DFT results

a-SiO₂ with an OH site density of 4.1 sites/nm², reaction C10H23Si* + H2 → C10H24Si + H* at a full inhibitor layer of (dimethylamino)dimethyl(octyl)silane (bound by SiMe2(nOct)(NMe2) + H* → SiC10H23* + C2H7N; 2.8 per nm²), 10 Pa gas pressure, 1.45 nm² cell by transition-state theory on ωB97M-V//r2SCAN+rVV10 (remark: r2SCAN+rVV10 missed its lab check on layers' densities and losses; crowded by its periodic images; one patch of a glass that a learned potential made; the reference surface relaxed to a lower form; the slab has a lower form) => Arrhenius activation energy of the reaction from the adsorbed state at 250 °C 2.58 eV, log10 of the rate constant from the adsorbed state in s⁻¹ at 250 °C -13.9, log10 of the rate constant of the reverse reaction in s⁻¹ at 250 °C -2.4, log10 of the reactive sticking coefficient at 250 °C -27.3
clean cobalt (0001) surface, reaction [C4H10O3P]* + Ru(tmm)(CO)3 → [C4H10O3P]Ru(tmm)(CO)2* + CO (Ru(tmm)(CO)3 = tricarbonyl(trimethylenemethane)ruthenium) at a full inhibitor layer of butylphosphonic acid (bound by BuPO3H2 → PC4H10O3* + ½ H2; 5.4 per nm²), less one molecule per cell,, 1.47 nm² supercell by rev-vdW-DF2//r2SCAN+rVV10 (remark: not checked against measurements; other bonds change too) => reaction energy from the separated reactants to the separated products 2.89 eV
2×1 reconstruction of Si(100) with one NH₂ and one H coadsorbed on each dimer and NH₂ at the same end of every dimer in a row, reaction N-H* + RuO4 → N-RuO3(OH)*, 10 Pa gas pressure, 1.18 nm² cell by transition-state theory on rev-vdW-DF2//r2SCAN+rVV10 (remark: this method missed its lab check on sticking probabilities; a lower, reacted state exists; an electron probably moves on adsorption; the product can fall back, so it assumes a further step that takes 1 s; with estimated vibrations) => log10 of the net turnover frequency in s⁻¹ at 150 °C, neglecting competing reactions -18.4, log10 of the net turnover frequency in s⁻¹ at 250 °C, neglecting competing reactions -17.5, log10 of the net turnover frequency in s⁻¹ at 350 °C, neglecting competing reactions -16.8, log10 of the net turnover frequency in s⁻¹ at 450 °C, neglecting competing reactions -16.3
a-HfO₂ with an OH site density of 6.7 sites/nm², reaction O-H* + Hf(MeCp)2Me2 → O-Hf(MeCp)2Me* + CH4 (Hf(MeCp)2Me2 = dimethylbis(methylcyclopentadienyl)hafnium) at a full inhibitor layer of acetylacetone (enol) (bound by Hacac + OH* → C5H7O2* + H2O; 3.3 per nm²), less one molecule per cell,, 10 Pa gas pressure, 1.19 nm² cell by transition-state theory on rev-vdW-DF2//r2SCAN+rVV10 (remark: not checked against measurements; a surface atom is drawn up, over an unknown barrier; an unconfirmed saddle; one patch of a glass that a learned potential made; with estimated vibrations) => log10 of the net turnover frequency in s⁻¹ at 150 °C, neglecting competing reactions -17.1, log10 of the net turnover frequency in s⁻¹ at 250 °C, neglecting competing reactions -14.5, log10 of the net turnover frequency in s⁻¹ at 350 °C, neglecting competing reactions -12.6
bare W(110), MoOF4 adsorbed on a full inhibitor layer of butanethiol (bound by BuSH → C4H9S* + ½ H2; 6.1 per nm²), 1.48 nm² cell by optB88-vdW//r2SCAN+rVV10 (remark: not checked against measurements; the adsorbed precursor is ionized, so this holds only at about one per cell) => ΔE_ads for the molecularly adsorbed state (negative = stable) -1.22 eV
clean platinum (111) surface, reaction Hf(MeCp)2Me(OMe) → C14H19HfO* + H* (by C-H scission; Hf(MeCp)2Me(OMe) = methoxo(methyl)bis(methylcyclopentadienyl)hafnium), 10 Pa gas pressure, 1.07 nm² cell by transition-state theory on rev-vdW-DF2//r2SCAN+rVV10 (remark: this method missed its lab check on sticking probabilities; its electronic state is in doubt; with estimated vibrations) => log10 of the rate constant from the adsorbed state in s⁻¹ at 250 °C 4.9
amorphous Ta₂O₅ surface with an OH density of 4.7 nm⁻² and chemisorbed O-MoO₂(acac)* formed when MoO₂(acac)2 reacts at O-H* and releases Hacac, reaction MoO2(acac)* + H2 → MoHO(OH)(acac)*, 1.27 nm² supercell by r2SCAN+rVV10 (remark: one patch of a glass that a learned potential made; the precursor's own reaction is doubtful; the reference surface relaxed to a lower form; the slab has a lower form) => d_H-O (new bond, product state) 0.96 Å, d_Mo-H (new bond, product state) 1.72 Å
clean copper (111) surface, reaction [C4H9S]* + Cu(hfac)2 → hfac* + [C4H9S]Cu(hfac)* (Cu(hfac)2 = bis(hexafluoroacetylacetonato)copper) at a full inhibitor layer of butanethiol (bound by BuSH → C4H9S* + ½ H2; 6.1 per nm²), 1.48 nm² supercell by optB88-vdW//r2SCAN+rVV10 (remark: not checked against measurements; a higher saddle may lie on the way; a surface atom is drawn up, over an unknown barrier; an inhibitor lifts off the surface, over an unknown barrier; includes a rearrangement of the surface; the top may be a constrained point on the way into the layer) => transition-state level, with the zero of energy at the separated reactants 0.66 eV
bare TiN(100), reaction C4H7O* + H2O → butanal + OH* at a full inhibitor layer of butanal (bound by butanal → C4H7O* + ½ H2; 5.6 per nm²), 1.78 nm² cell by RPBE//r2SCAN+rVV10 (remark: r2SCAN+rVV10 missed its lab check on layers' densities and losses; includes a rearrangement of the surface) => activation barrier relative to the adsorbed state 0.30 eV
W native oxide, modeled as a-WO₃ with 4.1 OH/nm², reaction Mo(cht)(CO)3 → Mo(cht)(CO)2* + CO (Mo(cht)(CO)3 = tricarbonyl(cycloheptatriene)molybdenum), 1.46 nm² supercell by rev-vdW-DF2//r2SCAN+rVV10 (remark: not checked against measurements; one patch of a glass that a learned potential made; the path was followed in a higher electronic state) => reaction energy before product desorption, relative to the separated reactants 0.73 eV
a-Al₂O₃ with an OH site density of 7.2 sites/nm², reaction GeCl4 → GeCl3* + Cl* (with one of the surface's OH pulled off it and onto the Ge, so that the unit has no bond to the surface), 1.11 nm² supercell by r2SCAN+rVV10 (remark: this method missed its lab check on barriers; a lower path may exist; includes a surface proton's move; one patch of a glass that a learned potential made; the saddle may be that of another motion; the slab has a lower form) => activation barrier relative to the adsorbed state 0.85 eV
clean ruthenium (101̄0) surface, reaction MoOCl4 → MoCl4* + O*, 0.92 nm² supercell by RPBE//r2SCAN+rVV10 (remark: r2SCAN+rVV10 missed its lab check on barriers; a bond of the adsorbed molecule is much longer than in the gas; a higher saddle may lie on the way; its electronic state is in doubt; r2SCAN+rVV10's magnetism here may be an artefact) => activation barrier relative to the adsorbed state 0.63 eV
hydroxylated monoclinic ZrO2(-111), with 4.5 bridging OH per nm², carrying the product of Ru(chd)(CO)3 → Ru(chd)(CO)2* + CO, reaction Ru(chd)(CO)2* + H2 → RuH(CO)2(chd·H)*, 1.33 nm² cell, gas at 10 Pa by transition-state theory on HSE06-D3(BJ)//r2SCAN+rVV10 (remark: not checked against measurements; other bonds change too; the adsorbed and transition states count from slightly different forms of the surface; the reference surface relaxed to a lower form; the saddle may be that of another motion; with estimated vibrations) => log10 of the rate constant from the adsorbed state in s⁻¹ at 250 °C 4.1
hydroxylated hexagonal La2O3(0001), with 10.0 OH per nm², reaction O-H* + Ru(EtCp)2 → O-Ru(EtCp)* + EtCpH (Ru(EtCp)2 = bis(ethylcyclopentadienyl)ruthenium) at a full inhibitor layer of aniline (bound by aniline + OH* → C6H6N* + H2O; 3.3 per nm²), less one molecule per cell,, 1.20 nm² cell by ωB97M-V//r2SCAN+rVV10 (remark: not checked against measurements; other bonds change too; the slab has a lower form; the surface has many forms, and lower ones may exist) => reaction energy before product desorption, relative to the separated reactants 1.68 eV, reaction energy from the separated reactants to the separated products 1.96 eV
bare cubic-phase TaN(100) with a distortion, (dimethylamino)trimethylsilane adsorbed, 1.54 nm² supercell by transition-state theory on r2SCAN+rVV10 (remark: not checked against measurements; a structure isn't fully relaxed; the ideal slab's distortion is peculiar to this cell) => activation energy of non-dissociative desorption at 250 °C (Arrhenius) 1.34 eV, log10(A_des / s⁻¹) for molecular desorption at 250 °C 19.9, log10 of the molecular desorption rate constant in s⁻¹ at 150 °C 4.0, log10 of the molecular desorption rate constant in s⁻¹ at 250 °C 7.0, log10 of the molecular desorption rate constant in s⁻¹ at 350 °C 9.1, log10 of the molecular desorption rate constant in s⁻¹ at 450 °C 10.5
clean (001) surface of C54-type TiSi₂, reaction C4H10O3P* + H2O → BuPO3H2 + OH* at a full inhibitor layer of butylphosphonic acid (bound by BuPO3H2 → PC4H10O3* + H*; 3.8 per nm²), 10 Pa gas pressure, 1.57 nm² cell by transition-state theory on rev-vdW-DF2//r2SCAN+rVV10 (remark: r2SCAN+rVV10 missed its lab check on layers' densities and losses; the slab has a lower form) => Arrhenius activation energy of the gaseous product's desorption step, 250 °C 2.57 eV, log10 of the desorption rate constant of the gaseous product in s⁻¹ at 250 °C -4.0